Calculations on Rb substituting for K in KAu4Sn2 (space group I4/mcm) (1 in 4) with r2SCAN yield a lattice constant a of 9.062 Å, a lattice constant c of 8.187 Å, a mean distance from the doped site to its 8 nearest neighbours of 3.553 Å and a change in volume per atom of 0.835 %.